{"compound": "orthorhombic intermetallic GdNiSn", "space_group": "Pnma, no. 62", "method": "GGA-PBE", "maximum atomic magnetic moment μ_max [Bohr magnetons]": 6.97, "saturation magnetization [T]": 0.00, "magnitude of the spin polarisation of the Fermi-level density of states [%]": 0.0, "energy of the lowest non-ferromagnetic order relative to the ferromagnetic state [meV per magnetic atom]": -4}
{"compound": "B1 cesium fluoride", "method": "HSE06 hybrid DFT", "calculated minimum direct band gap [eV]": 7.53}
{"compound": "tetragonal protactinium tin antimonide (PaSnSb)", "space_group": "P4/nmm, no. 129", "method": "r²SCAN+rVV10", "mass density [g/cm³]": 9.75, "ΔE vs. competing phases [meV per atom]": -30, "crystal binding energy relative to isolated atoms [eV per atom]": 4.92, "DOS at E_F [per eV per atom]": 0.65}
{"compound": "cubic intermetallic UOsSn", "space_group": "F-43m, no. 216", "method": "GGA-PBE", "maximum atomic magnetic moment μ_max [Bohr magnetons]": 1.61, "saturation magnetization [T]": 0.32, "magnitude of the spin polarisation of the Fermi-level density of states [%]": 12, "energy of the lowest non-ferromagnetic order relative to the ferromagnetic state [meV per magnetic atom]": 64}
{"compound": "PbO", "space_group": "Cmcm", "method": "GGA-PBE", "net magnetic moment μ [Bohr magnetons per atom]": 0.00}
{"compound": "tetragonal ordered CuIn0.5Al0.5Te2", "space_group": "I-4, no. 82", "method": "HSE06 hybrid DFT", "calculated band gap E_g [eV]": 1.55}
{"compound": "cubic K3OCl", "space_group": "Pm-3m, no. 221", "system": "compare: mixture", "method": "BEEF-vdW against the same mixture", "BEEF-vdW energy relative to the mixture of competing phases [meV per atom]": 18}
{"compound": "rhombohedral cesium lead mercury fluoride (Cs2PbHgF6)", "space_group": "R-3, no. 148", "method": "an optimally tuned hybrid with spin-orbit coupling", "calculated band gap E_g [eV]": 5.00}
{"compound": "monoclinic CuCoO5As", "space_group": "C2/c, no. 15", "method": "r²SCAN+U", "maximum atomic magnetic moment μ_max [Bohr magnetons]": 2.81, "saturation magnetization [T]": 0.00, "energy of the lowest non-ferromagnetic order relative to the ferromagnetic state [meV per magnetic atom]": -85.7}
{"compound": "monoclinic cesium thallium cadmium chloride (CsTlCd2Cl6)", "space_group": "P21/m, no. 11", "system": "NM calculation", "method": "r2SCAN meta-GGA", "shear modulus of elasticity [GPa]": 5, "modulus of elasticity [GPa]": 13}
{"compound": "orthorhombic lanthanum gallium germanide (La4Ga9Ge)", "space_group": "Amm2, no. 38", "method": "r2SCAN meta-GGA", "mass density [g/cm³]": 6.59, "ΔE vs. competing phases [meV per atom]": 41, "crystal binding energy relative to isolated atoms [eV per atom]": 3.94, "DOS at E_F [per eV per atom]": 0.37}
{"compound": "SmScGe", "space_group": "I4/mmm", "method": "GGA-PBE", "volume per atom [Å^3/atom]": 24.3}